Computed values

gas-phase reaction SiMe3(OMe) + HF → SiMe2F(OMe) + CH4 by transition-state theory on CCSD(T)//PBE0-D3(BJ) (remark: not checked against measurements; the barrier from the reactants' complex may be much higher) => lg(k′/s⁻¹) at 200 °C and 100 Pa coreactant partial pressure, pseudo-first-order -13.3, lg(k′/s⁻¹) at 300 °C and 100 Pa coreactant partial pressure, pseudo-first-order -10.5, lg(k′/s⁻¹) at 400 °C and 100 Pa coreactant partial pressure, pseudo-first-order -8.6
gas-phase reaction CoCp2 + H2 → CoCpH + CpH by transition-state theory on ωB97M(2)//PBE0-D3(BJ) (remark: not checked against measurements; the saddle lies below the separated products; far from the other functionals; a ground state's spin is unsure; the products need a change of spin; oxidative addition wasn't searched) => lg(k′/s⁻¹) at 200 °C and 100 Pa coreactant partial pressure, pseudo-first-order -20.6, lg(k′/s⁻¹) at 300 °C and 100 Pa coreactant partial pressure, pseudo-first-order -15.2, lg(k′/s⁻¹) at 400 °C and 100 Pa coreactant partial pressure, pseudo-first-order -11.3
gas-phase reaction As(NMe2)3 + NH3 → As(NH2)(NMe2)2 + HNMe2 by transition-state theory on r2SCAN-D4//PBE0-D3(BJ) (remark: not checked against measurements; the barrier from the reactants' complex may be much higher) => lg(k′/s⁻¹) at 200 °C and 100 Pa coreactant partial pressure, pseudo-first-order -11.0, lg(k′/s⁻¹) at 300 °C and 100 Pa coreactant partial pressure, pseudo-first-order -8.7, lg(k′/s⁻¹) at 400 °C and 100 Pa coreactant partial pressure, pseudo-first-order -7.0
gas-phase reaction Ge(NMe2)4 + H2O → Ge(NMe2)3(OH) + HNMe2 by transition-state theory on r2SCAN-D4//PBE0-D3(BJ) (remark: not checked against measurements; the barrier from the reactants' complex may be much higher) => lg(k′/s⁻¹) at 200 °C and 100 Pa coreactant partial pressure, pseudo-first-order -3.9, lg(k′/s⁻¹) at 300 °C and 100 Pa coreactant partial pressure, pseudo-first-order -2.8, lg(k′/s⁻¹) at 400 °C and 100 Pa coreactant partial pressure, pseudo-first-order -1.9
gas-phase reaction BH3 + H2O → BH2(OH) + H2 by transition-state theory on r2SCAN-D4//PBE0-D3(BJ) (remark: not checked against measurements; the barrier from the reactants' complex may be much higher) => lg(k′/s⁻¹) at 200 °C and 100 Pa coreactant partial pressure, pseudo-first-order 1.7, lg(k′/s⁻¹) at 300 °C and 100 Pa coreactant partial pressure, pseudo-first-order 2.0, lg(k′/s⁻¹) at 400 °C and 100 Pa coreactant partial pressure, pseudo-first-order 2.2
gas-phase reaction SiH3(NMe2) + HF → SiH3F + HNMe2 by transition-state theory on r2SCAN-D4//PBE0-D3(BJ) (remark: not checked against measurements; the barrier from the reactants' complex may be much higher) => lg(k′/s⁻¹) at 200 °C and 100 Pa coreactant partial pressure, pseudo-first-order 2.6, lg(k′/s⁻¹) at 300 °C and 100 Pa coreactant partial pressure, pseudo-first-order 2.5, lg(k′/s⁻¹) at 400 °C and 100 Pa coreactant partial pressure, pseudo-first-order 2.5
gas-phase reaction IrCl(PF3)2 + H2 → IrH(PF3)2 + HCl by transition-state theory on ωB97M-V//PBE0-D3(BJ) (remark: not checked against measurements; the saddle lies below the separated products; oxidative addition wasn't searched) => lg(k′/s⁻¹) at 200 °C and 100 Pa coreactant partial pressure, pseudo-first-order -2.9, lg(k′/s⁻¹) at 300 °C and 100 Pa coreactant partial pressure, pseudo-first-order -0.8, lg(k′/s⁻¹) at 400 °C and 100 Pa coreactant partial pressure, pseudo-first-order 0.6
the gas-phase reaction In(acac)3 + HF → InF(acac)2 + Hacac, acac: acetylacetonato by transition-state theory on r2SCAN-D4//PBE0-D3(BJ) (remark: not checked against measurements; the saddle lies below the separated products; the barrier from the reactants' complex may be much higher) => lg(k′/s⁻¹) at 200 °C and 100 Pa coreactant partial pressure, pseudo-first-order 2.3, lg(k′/s⁻¹) at 300 °C and 100 Pa coreactant partial pressure, pseudo-first-order 2.3, lg(k′/s⁻¹) at 400 °C and 100 Pa coreactant partial pressure, pseudo-first-order 2.3
gas-phase reaction Si2Cl6 + H2O → SiCl3(OH) + SiHCl3 by transition-state theory on ωB97M-V//PBE0-D3(BJ) (remark: not checked against measurements; the barrier from the reactants' complex may be much higher) => lg(k′/s⁻¹) at 200 °C and 100 Pa coreactant partial pressure, pseudo-first-order -13.1, lg(k′/s⁻¹) at 300 °C and 100 Pa coreactant partial pressure, pseudo-first-order -10.2, lg(k′/s⁻¹) at 400 °C and 100 Pa coreactant partial pressure, pseudo-first-order -8.2
gas-phase reaction Y(OiPr)3 + NH3 → Y(NH2)(OiPr)2 + iPrOH by transition-state theory on ωB97M(2)//PBE0-D3(BJ) (remark: not checked against measurements; the saddle lies below the separated products; the reactants first form a complex; the barrier from the reactants' complex may be much higher) => lg(k′/s⁻¹) at 200 °C and 100 Pa coreactant partial pressure, pseudo-first-order -1.1, lg(k′/s⁻¹) at 300 °C and 100 Pa coreactant partial pressure, pseudo-first-order 0.6, lg(k′/s⁻¹) at 400 °C and 100 Pa coreactant partial pressure, pseudo-first-order 1.7
gas-phase reaction WBr6 + H2 → WHBr5 + HBr by transition-state theory on CCSD(T)//ωB97M-V (remark: not checked against measurements) => lg(k′/s⁻¹) at 200 °C and 100 Pa coreactant partial pressure, pseudo-first-order -5.7, lg(k′/s⁻¹) at 300 °C and 100 Pa coreactant partial pressure, pseudo-first-order -3.9, lg(k′/s⁻¹) at 400 °C and 100 Pa coreactant partial pressure, pseudo-first-order -2.7
gas-phase reaction Si2H6 + HF → SiH2(SiH3)F + H2 by transition-state theory on r2SCAN-D4//PBE0-D3(BJ) (remark: not checked against measurements; the barrier from the reactants' complex may be much higher) => lg(k′/s⁻¹) at 200 °C and 100 Pa coreactant partial pressure, pseudo-first-order -8.7, lg(k′/s⁻¹) at 300 °C and 100 Pa coreactant partial pressure, pseudo-first-order -6.5, lg(k′/s⁻¹) at 400 °C and 100 Pa coreactant partial pressure, pseudo-first-order -5.0
gas-phase reaction CoCl2 + H2 → CoHCl + HCl by transition-state theory on ωB97M-V//PBE0-D3(BJ) (remark: not checked against measurements; the saddle lies below the separated products; oxidative addition wasn't searched) => lg(k′/s⁻¹) at 200 °C and 100 Pa coreactant partial pressure, pseudo-first-order -9.0, lg(k′/s⁻¹) at 300 °C and 100 Pa coreactant partial pressure, pseudo-first-order -6.5, lg(k′/s⁻¹) at 400 °C and 100 Pa coreactant partial pressure, pseudo-first-order -4.7
gas-phase reaction MoEt6 + H2O → MoEt5(OH) + C2H6 by transition-state theory on PBE0-D3(BJ) (remark: not checked against measurements; the barrier from the reactants' complex may be much higher) => lg(k′/s⁻¹) at 200 °C and 100 Pa coreactant partial pressure, pseudo-first-order -5.4, lg(k′/s⁻¹) at 300 °C and 100 Pa coreactant partial pressure, pseudo-first-order -4.0, lg(k′/s⁻¹) at 400 °C and 100 Pa coreactant partial pressure, pseudo-first-order -3.1
the gas-phase reaction AsCl3 + NH3 → AsCl2(NH2) + HCl by transition-state theory on r2SCAN-D4//PBE0-D3(BJ) (remark: not checked against measurements; the saddle lies below the separated products; the barrier from the reactants' complex may be much higher) => lg(k′/s⁻¹) at 200 °C and 100 Pa coreactant partial pressure, pseudo-first-order 0.3, lg(k′/s⁻¹) at 300 °C and 100 Pa coreactant partial pressure, pseudo-first-order 0.7, lg(k′/s⁻¹) at 400 °C and 100 Pa coreactant partial pressure, pseudo-first-order 1.1
gas-phase reaction FeCp2 + HF → FeCpF + CpH by transition-state theory on ωB97M(2)//PBE0-D3(BJ) (remark: not checked against measurements; far from the other functionals; the products need a change of spin; the barrier from the reactants' complex may be much higher) => lg(k′/s⁻¹) at 200 °C and 100 Pa coreactant partial pressure, pseudo-first-order -27.4, lg(k′/s⁻¹) at 300 °C and 100 Pa coreactant partial pressure, pseudo-first-order -21.8, lg(k′/s⁻¹) at 400 °C and 100 Pa coreactant partial pressure, pseudo-first-order -17.8
gas-phase reaction In(OMe)3 + H2S → In(OMe)2(SH) + MeOH by transition-state theory on r2SCAN-D4//PBE0-D3(BJ) (remark: not checked against measurements; the reactants first form a complex; the barrier from the reactants' complex may be much higher) => lg(k′/s⁻¹) at 400 °C and 100 Pa coreactant partial pressure, pseudo-first-order 6.5
gas-phase reaction Te(iPr)2 + HF → Te(iPr)F + C3H8 by transition-state theory on PBE0-D3(BJ) (remark: not checked against measurements; the barrier from the reactants' complex may be much higher) => lg(k′/s⁻¹) at 200 °C and 100 Pa coreactant partial pressure, pseudo-first-order -18.9, lg(k′/s⁻¹) at 300 °C and 100 Pa coreactant partial pressure, pseudo-first-order -15.0, lg(k′/s⁻¹) at 400 °C and 100 Pa coreactant partial pressure, pseudo-first-order -12.2
the gas-phase reaction SeBr2 + H2O → SeBr(OH) + HBr by transition-state theory on ωB97M-V//PBE0-D3(BJ) (remark: not checked against measurements; the barrier from the reactants' complex may be much higher) => lg(k′/s⁻¹) at 200 °C and 100 Pa coreactant partial pressure, pseudo-first-order -8.3, lg(k′/s⁻¹) at 300 °C and 100 Pa coreactant partial pressure, pseudo-first-order -6.4, lg(k′/s⁻¹) at 400 °C and 100 Pa coreactant partial pressure, pseudo-first-order -5.1
gas-phase reaction Si2H6 + NH3 → SiH2(SiH3)(NH2) + H2 by transition-state theory on CCSD(T)//PBE0-D3(BJ) (remark: not checked against measurements; the barrier from the reactants' complex may be much higher) => lg(k′/s⁻¹) at 200 °C and 100 Pa coreactant partial pressure, pseudo-first-order -15.9, lg(k′/s⁻¹) at 300 °C and 100 Pa coreactant partial pressure, pseudo-first-order -12.5, lg(k′/s⁻¹) at 400 °C and 100 Pa coreactant partial pressure, pseudo-first-order -10.2
gas-phase reaction Si2Cl6 + NH3 → Si(SiCl3)Cl2(NH2) + HCl by transition-state theory on ωB97M(2)//PBE0-D3(BJ) (remark: not checked against measurements; the barrier from the reactants' complex may be much higher) => lg(k′/s⁻¹) at 200 °C and 100 Pa coreactant partial pressure, pseudo-first-order -2.6, lg(k′/s⁻¹) at 300 °C and 100 Pa coreactant partial pressure, pseudo-first-order -1.7, lg(k′/s⁻¹) at 400 °C and 100 Pa coreactant partial pressure, pseudo-first-order -1.0
gas-phase reaction CrO2Cl2 + H2O → CrO2Cl(OH) + HCl by transition-state theory on r2SCAN-D4//PBE0-D3(BJ) (remark: not checked against measurements; the barrier from the reactants' complex may be much higher) => lg(k′/s⁻¹) at 200 °C and 100 Pa coreactant partial pressure, pseudo-first-order -4.5, lg(k′/s⁻¹) at 300 °C and 100 Pa coreactant partial pressure, pseudo-first-order -3.2, lg(k′/s⁻¹) at 400 °C and 100 Pa coreactant partial pressure, pseudo-first-order -2.3
gas-phase reaction CoCp(cod) + H2 → CoH(cod) + CpH, cod: 1,5-cyclooctadiene by transition-state theory on PBE0-D3(BJ) (remark: not checked against measurements; the products need a change of spin; oxidative addition wasn't searched) => lg(k′/s⁻¹) at 200 °C and 100 Pa coreactant partial pressure, pseudo-first-order -18.1, lg(k′/s⁻¹) at 300 °C and 100 Pa coreactant partial pressure, pseudo-first-order -14.2, lg(k′/s⁻¹) at 400 °C and 100 Pa coreactant partial pressure, pseudo-first-order -11.4
the gas-phase reaction Zn(OEt)2 + HF → ZnF(OEt) + EtOH by transition-state theory on r2SCAN-D4//PBE0-D3(BJ) (remark: not checked against measurements; the saddle lies below the separated products; the reactants first form a complex; the barrier from the reactants' complex may be much higher) => lg(k′/s⁻¹) at 400 °C and 100 Pa coreactant partial pressure, pseudo-first-order 6.8
the gas-phase reaction Ni(MeCp)2 + H2 → Ni(MeCp)H + MeCpH by transition-state theory on r2SCAN-D4//PBE0-D3(BJ) (remark: not checked against measurements; the saddle lies below the separated products; oxidative addition wasn't searched) => lg(k′/s⁻¹) at 200 °C and 100 Pa coreactant partial pressure, pseudo-first-order -11.1, lg(k′/s⁻¹) at 300 °C and 100 Pa coreactant partial pressure, pseudo-first-order -8.4, lg(k′/s⁻¹) at 400 °C and 100 Pa coreactant partial pressure, pseudo-first-order -6.6
gas-phase reaction SiH3(NEt2) + NH3 → SiH2(NH2)(NEt2) + H2 by transition-state theory on ωB97M(2)//PBE0-D3(BJ) (remark: not checked against measurements; the barrier from the reactants' complex may be much higher) => lg(k′/s⁻¹) at 200 °C and 100 Pa coreactant partial pressure, pseudo-first-order -15.0, lg(k′/s⁻¹) at 300 °C and 100 Pa coreactant partial pressure, pseudo-first-order -12.1, lg(k′/s⁻¹) at 400 °C and 100 Pa coreactant partial pressure, pseudo-first-order -10.0
gas-phase reaction ZrCl4 + NH3 → ZrCl3(NH2) + HCl by transition-state theory on r2SCAN-D4//PBE0-D3(BJ) (remark: not checked against measurements; the saddle lies below the separated products; the barrier from the reactants' complex may be much higher) => lg(k′/s⁻¹) at 200 °C and 100 Pa coreactant partial pressure, pseudo-first-order -4.2, lg(k′/s⁻¹) at 300 °C and 100 Pa coreactant partial pressure, pseudo-first-order -2.8, lg(k′/s⁻¹) at 400 °C and 100 Pa coreactant partial pressure, pseudo-first-order -1.8
gas-phase reaction SnEt4 + NH3 → SnEt3(NH2) + C2H6 by transition-state theory on CCSD(T)//PBE0-D3(BJ) (remark: not checked against measurements; the barrier from the reactants' complex may be much higher) => lg(k′/s⁻¹) at 200 °C and 100 Pa coreactant partial pressure, pseudo-first-order -16.9, lg(k′/s⁻¹) at 300 °C and 100 Pa coreactant partial pressure, pseudo-first-order -13.4, lg(k′/s⁻¹) at 400 °C and 100 Pa coreactant partial pressure, pseudo-first-order -10.9
gas-phase reaction Rh(acnac)3 + NH3 → Rh(NH2)(acnac)2 + Hacnac, acnac: 4-methylamino-3-penten-2-onato by transition-state theory on ωB97M(2)//PBE0-D3(BJ) (remark: not checked against measurements; the saddle lies below the separated products; the barrier from the reactants' complex may be much higher) => lg(k′/s⁻¹) at 200 °C and 100 Pa coreactant partial pressure, pseudo-first-order -7.3, lg(k′/s⁻¹) at 300 °C and 100 Pa coreactant partial pressure, pseudo-first-order -4.2, lg(k′/s⁻¹) at 400 °C and 100 Pa coreactant partial pressure, pseudo-first-order -2.7
gas-phase reaction Zn(dmap)2 + H2O → Zn(OH)(dmap) + Hdmap, dmap: 1-dimethylamino-2-propoxo by transition-state theory on PBE0-D3(BJ) (remark: not checked against measurements; the saddle lies below the separated products; the reactants first form a complex; the barrier from the reactants' complex may be much higher) => lg(k′/s⁻¹) at 200 °C and 100 Pa coreactant partial pressure, pseudo-first-order 4.9, lg(k′/s⁻¹) at 300 °C and 100 Pa coreactant partial pressure, pseudo-first-order 4.5, lg(k′/s⁻¹) at 400 °C and 100 Pa coreactant partial pressure, pseudo-first-order 4.1
gas-phase reaction RuCpEt(CO)2 + H2O → RuEt(OH)(CO)2 + CpH by transition-state theory on ωB97M-V//PBE0-D3(BJ) (remark: not checked against measurements; the saddle lies below the separated products; the barrier from the reactants' complex may be much higher) => lg(k′/s⁻¹) at 200 °C and 100 Pa coreactant partial pressure, pseudo-first-order -14.1, lg(k′/s⁻¹) at 300 °C and 100 Pa coreactant partial pressure, pseudo-first-order -11.3, lg(k′/s⁻¹) at 400 °C and 100 Pa coreactant partial pressure, pseudo-first-order -9.2
gas-phase reaction Sn(NMe2)4 + NH3 → Sn(NH2)(NMe2)3 + HNMe2 by transition-state theory on CCSD(T)//PBE0-D3(BJ) (remark: not checked against measurements; the barrier from the reactants' complex may be much higher) => lg(k′/s⁻¹) at 200 °C and 100 Pa coreactant partial pressure, pseudo-first-order -2.1, lg(k′/s⁻¹) at 300 °C and 100 Pa coreactant partial pressure, pseudo-first-order -1.2, lg(k′/s⁻¹) at 400 °C and 100 Pa coreactant partial pressure, pseudo-first-order -0.5